crystal & space group & case & method & remark & result \\
\hline
isolated H⁰–Xe⁰ atom pair & - & lowest electronic state found, positive if the Xe end is positive & scalar-relativistic r²SCAN & - & net electric dipole at a pair distance of 0.05 Å 0.53 D; net electric dipole at a pair distance of 0.07 Å 0.51 D; net electric dipole at a pair distance of 0.1 Å 0.64 D; net electric dipole at a pair distance of 0.125 Å 0.68 D; net electric dipole at a pair distance of 0.15 Å 0.68 D; net electric dipole at a pair distance of 0.2 Å 0.82 D \\
ZnGaInO$_{4}$ & #10 & Mg incorporated on the Zn sublattice, Ga and Zn ordered in rows, charge 0 & DFT (r2SCAN) & such values missed their lab check & mean initial-state O 1s binding energy shift of 4 atoms at 2.0 Å from the defect centre, relative to the pristine crystal -0.26 eV; O 1s binding energy shift relative to defect-free bulk in the initial-state approximation (single atom 2.2 Å from the defect centre) 0.07 eV \\
gaseous AlH2(OiPr) & - & name: dihydrido(isopropoxo)aluminium & ωB97M-V//ωB97X-D3(BJ) & - & energy change on structural relaxation of the cation after vertical ionization -0.79 eV \\
gaseous RuBr(CO)2⁺ & - & singlet, cation of: bromodicarbonylruthenium & ωB97X-D3(BJ) & - & Ru-Br internuclear distance 2.306 angstrom; Ru–C distance (center to ligand) 1.859 angstrom; angle Br-Ru-C 96 deg; ∠C–Ru–C 89 deg \\
Ga dangling bond (backed by three N) with added H near the interface of Al2O3 on Al0.25Ga0.75N(0001) & - & 0.8 Å into the Al0.25Ga0.75N from interface 1, the Ga face, (0001), of Al0.25Ga0.75N against Al2O3 & DFT (r2SCAN) & one site in one model; shallow levels aren't counted; a lower structure may be missing; the passivant doesn't stay bonded at the defect; the defect moves or rebonds away from this site & stable charge state q at E$_{F}$ = E$_{V}$ (Al$_{0.25}$Ga$_{0.75}$N) 2 e; stable charge state for the Fermi level at the Al$_{0.25}$Ga$_{0.75}$N conduction band minimum 0.00 e \\
a-SiO$_{2}$ with an OH site density of 4.1 sites/nm² & - & reaction O-H* + CCTBA → O-Co2(CO)6(C6H10·H)* (CCTBA = dicobalt hexacarbonyl tert-butylacetylene), 1.45 nm² cell & rev-vdW-DF2//r²SCAN+rVV10 & not checked against measurements; one patch of a glass that a learned potential made; the reference surface relaxed to a lower form; the slab has a lower form & ΔE$_{r}$ for forming the adsorbed products from the non-interacting reactants -0.23 eV \\
clean (110) surface of RuAl & - & surface Ru atom (bonded to 6 Al and 4 Ru, and to Cl of the adsorbate; level with the adsorbate-free surface's top heavy atom; one of 3 alike) beside reacted SiCl4 (split into Cl2Si (on Ru) and 2 × Cl (on Al and Ru)), coverage 1.00 per nm² & r²SCAN ΔSCF on r²SCAN+rVV10 geometries & its lab check passed, but had no case like this; its calibration, in a metal, may not carry over; other products may be lower & E$_{B}$(Ru 3d5/2) (E$_{F}$ = 0, calibrated to one experimental line) 278.64 eV \\
hydroxylated ZrO$_{2}$($\bar{1}$11) in the monoclinic phase, with 4.5 bridging OH/nm² & - & bis(tert-butylimido)bis(dimethylamido)molybdenum adsorbed, 1.33 nm² cell & r²SCAN+rVV10 & includes a rearrangement of the surface & difference in cell dipole moment, after minus before adsorption (positive if its positive end points outward) 0.52 e Å; adsorption-energy ZPE correction 0.18 eV; entropy change upon adsorption within the harmonic approximation, T = 250 °C, p = 1 bar -319 J/(mol K) \\
zinc-blende InAs & F-43m & interstitial Cu, charge +1, no free-carrier scattering, 1e20 defects/cm³ & HSE06 (partly with r²SCAN force constants) + T-matrix and Boltzmann transport & the same calculation in r2SCAN missed its lab check on dopants that give free carriers; the defect's scattering is probably a little low; rough, as an atom is too loosely held to be harmonic & mean phonon-defect scattering rate τ⁻¹ at 0.5 THz from the force-constant perturbation V$_{K}$ alone 0.058 ns⁻¹; mean phonon-defect scattering rate τ⁻¹ at 1 THz from the force-constant perturbation V$_{K}$ alone 27 ns⁻¹; mean phonon-defect scattering rate τ⁻¹ at 1.5 THz from the force-constant perturbation V$_{K}$ alone 33 ns⁻¹; mean phonon-defect scattering rate τ⁻¹ at 2 THz from the force-constant perturbation V$_{K}$ alone 39 ns⁻¹ \\
a-Al$_{2}$O$_{3}$ with an OH site density of 7.2 sites/nm² & - & reaction O-H* + Mo(NtBu)2(NMe2)2 → O-Mo(NtBu)2(NMe2)* + HNMe2 (Mo(NtBu)2(NMe2)2 = bis(tert-butylimido)bis(dimethylamido)molybdenum) at a full inhibitor layer of ethanol (bound by EtOH + OH* → C2H5O* + H2O; 5.4 per nm²), less one molecule per cell,, 1.11 nm² cell, gas at 10 Pa & transition-state theory on optB88-vdW//r²SCAN+rVV10 & not checked against measurements; crowded by its periodic images; from a constrained structure, not a true saddle; one patch of a glass that a learned potential made; the slab has a lower form; the top may be a constrained point on the way into the layer; with estimated vibrations & common logarithm of the forward reaction rate coefficient (per second, from the adsorbed state) at 250 °C -12.9 \\
clean Ru(0001) surface & - & reaction Hf(NMe2)4 → C8H23HfN4* + H* (by C-H scission; Hf(NMe2)4 = tetrakis(dimethylamido)hafnium) at a full inhibitor layer of C6H6 (bound by C6H6 → C6H6*; 2.5 per nm²), less one molecule per cell,, 1.57 nm² cell, gas at 10 Pa & transition-state theory on rev-vdW-DF2//r²SCAN+rVV10 & not checked against measurements; an unconfirmed saddle; assumes that the H is carried off; no path to this product was searched; the inhibitors move aside, over an unknown barrier; with estimated vibrations & log10 of the site-normalised net rate (s⁻¹) at 150 °C, parallel reactions not considered -3.9; log10 of the site-normalised net rate (s⁻¹) at 250 °C, parallel reactions not considered -4.4; log10 of the site-normalised net rate (s⁻¹) at 350 °C, parallel reactions not considered -4.8 \\
WC & #187 & vacancy-mediated Si diffusion, on C's site, paired with a vacancy of C & DFT (r2SCAN) & - & q$_{Bader}$(Si) at the transition state 0.27 e; magnetic moment of Si at the transition state 0.0 Bohr magnetons; saddle-point relaxation volume 10.5 Å^3; shortest Si–W separation in the transition-state geometry 2.31 angstrom; shortest Si–C separation in the transition-state geometry 2.87 angstrom \\
isolated Mo adatom on a pseudomorphic Ag monolayer on Pt(111) & - & - & DFT-PBEsol & the added element's arrangement is assumed & adatom–Ag bond length (shortest) at the most stable site 2.74 angstrom; height h at the preferred adsorption site, above the top atom of the clean surface 2.17 angstrom; Bader charge q in the most favorable site 0.46 e; absolute value of the Hirshfeld-projected spin moment on the adatom, most stable site 4.25 Bohr magnetons; energy of the hcp hollow relative to the fcc hollow 0.022 eV \\
the gas-phase dissociative electron attachment e⁻ + VCl3(NMe2) → VCl2(NMe2)⁻ + Cl & - & - & B2GP-PLYP-D3(BJ)//ωB97X-D3(BJ) & not checked against measurements; spin-contaminated & minimum energy thermochemically required for the reaction at 0 K 1.08 eV \\
gas-phase reaction YMeCl2 → YCl2 + Me & - & - & a collision-limit estimate on ωB97M-V//PBE0-D3(BJ) & not checked against measurements & log10(k∞,max/s⁻¹) at 200 °C -14.7; log10(k∞,max/s⁻¹) at 300 °C -9.1; log10(k∞,max/s⁻¹) at 400 °C -5.2 \\
N$_{2}$O on hydroxylated anatase TiO$_{2}$(001) with 4.7 terminal OH per nm² & - & coverage 0.78 per nm², intact & RPBE-D3//r²SCAN+rVV10 & not checked against measurements; the real surface's reconstruction is left out & binding energy to the surface (negative if bound) -0.29 eV \\
tungstenite (WS$_{2}$) & #194 & vacancy–Cl complex ($\mathrm{V_{S}}$–$\mathrm{Cl_{S}}$), 2H polytype, at the measured lattice, charge +1, atom: S with 3 W at 2.39 to 2.41 Å, 3.1 Å from the defect & r²SCAN ΔSCF & such values missed their lab check, which had only other elements & S 2p core-level shift (CLS) referenced to the ideal bulk crystal 0.53 eV; S 2p BE shift due to initial-state effects, relative to the perfect lattice 0.56 eV; screening contribution to the S 2p binding-energy shift with respect to the pristine crystal -0.03 eV \\
bare Ru(0001) versus amorphous SiO2 with 4.1 OH per nm² & - & initial uptake of MoCl5 after the inhibitor acetylacetone (enol) (100 Pa; a full layer wherever it stays), precursor at 10 Pa & transition-state theory on optB88-vdW//r²SCAN+rVV10 (no better than guessing on published processes) & r2SCAN+rVV10 missed its lab check on sticking probabilities; first steps on ideal surfaces, not a film's selectivity; one patch of a glass that a learned potential made; the slab has a lower form; this approach missed its lab check on selectivity; uptake on Ru(0001) is rough; uptake on SiO2 may be too low & orders of magnitude by which uptake on Ru(0001) is faster than on SiO$_{2}$ at 250 °C 0.0; orders of magnitude by which uptake on Ru(0001) is faster than on SiO$_{2}$ at 400 °C 0.4; orders of magnitude by which uptake on Ru(0001) is faster than on SiO$_{2}$ at 550 °C 0.9 \\
Ta & Im-3m & Ru migration by the interstitial mechanism & RPBE on r²SCAN geometries & not checked against measurements; a lower path may be missing & highest saddle-point energy along the Ru diffusion path relative to bulk Ru 3.26 eV \\
amorphous In-Ga-Zn oxide (In:Ga:Zn = 4:2:3) & - & O atom (bonded to 2 In and 2 Zn; 3.70 Å from the defect) at an O vacancy holding one H (charge +1; as H on metal; the missing O was bonded to 3 In and 1 Zn; nearest metals In at 1.9 Å, Zn at 2.0 Å, In at 2.5 Å, In at 3.1 Å and Zn at 3.5 Å) & DFT (r2SCAN) & not checked against measurements; a learned potential made the glass; without the cell's charged background, about 0.2 eV higher per unit of positive charge; with the core hole its sign may differ & initial-state O 1s core-level shift (CLS) from the mean O binding energy in the defect-free film 0.20 eV; O 1s BE shift (initial state only, same atom, defective minus pristine) 0.06 eV \\
Ge(110) surface with all other sites capped by H & - & band of the antisymmetric Si-H stretch of SiH3 bonded to Ge (2 modes per cell) at the reacting site after the step SiH4(g) → SiH3* + H* (at two bonded surface atoms (bare Ge and bare Ge)), 1.4 nm² cell & DFT-PBEsol & not checked against measurements; the product may have lower forms & IR intensity per cell with the field normal to the surface 2.0 km/mol \\
sinoite (Si$_{2}$N$_{2}$O) & - & H–B complex ($\mathrm{H_{i}}$–$\mathrm{B_{Si}}$), charge -1, spin 1/2, about C1 symmetry, nucleus: N with 3 Si at 1.71 to 1.74 Å, 2.59 Å from the atom with the most spin & r²SCAN on HSE06 geometries & this charge is never the stable one; in a test radical the isotropic part was over 25% off the all-electron value & a$_{iso}$(¹⁴N) 6.12 MHz; axial part b of the ¹⁴N hyperfine interaction (A∥ = a$_{iso}$ + 2b) 1.97 MHz \\
In-Ga-Zn oxide (amorphous, 4:1:1 metal atomic ratio) & - & O atom (bonded to 3 In and 1 Ga; 2.70 Å from the defect) at an O vacancy (charge +2; the missing O was bonded to 3 In and 1 Ga; nearest metals In at 2.2 Å, In at 2.4 Å, Ga at 2.6 Å, In at 2.8 Å and In at 3.8 Å) & DFT (r2SCAN) & such values missed their lab check; a learned potential made the glass & ¹⁷O QCC (C_Q) 3.76 MHz; asymmetry η$_{Q}$ of the quadrupole coupling tensor 0.67 \\
Sn$_{5}$Ba$_{3}$ & #63 & r2SCAN structure, axes b < a < c & r²SCAN+SOC + Boltzmann transport with a constant mean free path & the same calculation in r2SCAN missed its lab check & 1/(e·abs(mean R$_{H}$)) at 295 K 1.50 ×10²² cm⁻³; ratio of Hall mobility to mean free path (in nm) at 295 K 0.980 cm2/V·s \\